Simulation summary

We ran ωB97X-D3(BJ) on the transition state in the vapor-phase reaction of Si(CH₃)₃(OCH₃) and Si(OH)(OSiH₃)₃ (product Si(CH₃)₃(OSi(OSiH₃)₃), byproduct CH₃OH) (singlet path; second reactant: a molecular model of a lone silanol; surface modeled: silica) and found that its unsigned imaginary frequency νi is 224 cm^-1 and its Hirshfeld partial charge summed over the first reactant's atoms is 0.21 e.
When the transition state of the gas-phase protolysis Ir(EtCp)(cod) + HCl → Ir(cod)Cl + EtCpH (singlet path; EtCpH: 1-ethylcyclopentadiene, cod: 1,5-cyclooctadiene) is calculated with ωB97X-D3(BJ), the unsigned imaginary frequency νi is 310 cm^-1 and the Hirshfeld partial charge summed over the first reactant's atoms is 0.51 e.
We ran ωB97X-D3(BJ) on the first-order saddle point on the gas-phase ligand-exchange pathway from TiF₄ + Si₂H₆ to TiHF₃ + SiH₃SiH₂F (singlet-state reaction) and found that its unsigned imaginary frequency νi is 267 cm^-1, its Ti···Si separation in the additional bonding contact between the reactants is 2.91 Å, its MBO(Ti–Si) for the additional bond between reactants 1 and 2 is 0.25 and its Hirshfeld partial charge summed over the first reactant's atoms is -0.07 e.
We ran ωB97X-D3(BJ) on the transition state of the gas-phase silylation Rh(C2H4)2(acac) + Si2H6 → Rh(C2H4)2(SiH3) + SiH3OC(CH3)(CHC(CH3)(O)) (singlet path, step 1 of 2; acac: acetylacetonate) and found that its unsigned imaginary frequency νi is 152 cm^-1, its Rh···Si separation in the additional bonding contact between the reactants is 2.87 Å, its MBO(Rh–Si) for the additional bond between reactants 1 and 2 is 0.21 and its Hirshfeld partial charge summed over the first reactant's atoms is 0.14 e.
When the TS of the silylation TiF₄(g) + SiH₂Cl₂(g) → Ti(SiHCl₂)F₃(g) + HF(g) (singlet-state reaction) is calculated with ωB97X-D3(BJ), the unsigned imaginary frequency νi is 808 cm^-1, the Ti···H separation in the additional bonding contact between the reactants is 1.95 Å, the MBO(Ti–H) for the additional bond between reactants 1 and 2 is 0.17 and the Hirshfeld partial charge summed over the first reactant's atoms is -0.10 e.
We ran ωB97X-D3(BJ) on the transition state for gas-phase addition of HI to MoO₂Br₂ to form MoO(OH)Br₂I (singlet-state reaction) and found that its unsigned imaginary frequency νi is 1095 cm^-1 and its Hirshfeld partial charge summed over the first reactant's atoms is 0.16 e.
We ran ωB97X-D3(BJ) on the transition state of the gas-phase silylation Si(CH3)3(N(CH3)2) + SiH4 → CH3N(CH3)Si(CH3)2SiH3 + CH4 (singlet-state reaction) and found that its unsigned imaginary frequency νi is 1025 cm^-1, its Si···H separation in the additional bonding contact between the reactants is 1.74 Å, its MBO(Si–H) for the additional bond between reactants 1 and 2 is 0.25 and its Hirshfeld partial charge summed over the first reactant's atoms is 0.24 e.
When the transition state of the gas-phase reaction Hf(CH3O)3Cp + cyclo[OSiH2OSiH2] → Hf(OSiH2OSiH2OCH3)(CH3O)2Cp (singlet path, step 2 of 2; second reactant: a molecular model of a siloxane ring of two Si; surface modeled: silica) is calculated with ωB97X-D3(BJ), the unsigned imaginary frequency νi is 75 cm^-1 and the Hirshfeld partial charge summed over the first reactant's atoms is 0.16 e.
We ran ωB97X-D3(BJ) on the transition state of the gas-phase protolysis TaF5 + HCOOH → Ta(HCOO)F4 + HF (singlet path) and found that its unsigned imaginary frequency νi is 171 cm^-1 and its Hirshfeld partial charge summed over the first reactant's atoms is -0.01 e.
When the first-order saddle point on the gas-phase ligand-exchange pathway from Si(CH₃)₄ + Si₂H₆ to SiH(CH₃)₃ + CH₃SiH₂SiH₃ (singlet-state reaction) is calculated with ωB97X-D3(BJ), the unsigned imaginary frequency νi is 435 cm^-1, the d(Si–Si) of the additional bond between the reactants is 2.64 Å, the Mayer bond order (MBO) of the additional Si···Si interaction between the reactants is 0.31 and the Hirshfeld partial charge summed over the first reactant's atoms is 0.13 e.
When the transition state of the gas-phase silylation Nb((CH3)3CN)(N(CH3)2)3 + Si2H6 → Nb((CH3)3CN)(N(CH3)2)2(SiH3) + SiH3N(CH3)2 (singlet-state reaction) is calculated with ωB97X-D3(BJ), the unsigned imaginary frequency νi is 224 cm^-1, the Nb···Si separation in the additional bonding contact between the reactants is 2.85 Å, the MBO(Nb–Si) for the additional bond between reactants 1 and 2 is 0.28, the Nb···H separation in the additional bonding contact between the reactants is 2.50 Å, the MBO(Nb–H) for the additional bond between reactants 1 and 2 is 0.15 and the Hirshfeld partial charge summed over the first reactant's atoms is 0.20 e.
When the MoOCl₄ + SiF(OSiH₃)₃ → MoOCl₃F + SiCl(OSiH₃)₃ transition state (gas phase) (singlet path; second reactant: a molecular model of a fluoride; surface modeled: silica) is calculated with ωB97X-D3(BJ), the unsigned imaginary frequency νi is 92 cm^-1 and the Hirshfeld partial charge summed over the first reactant's atoms is 0.24 e.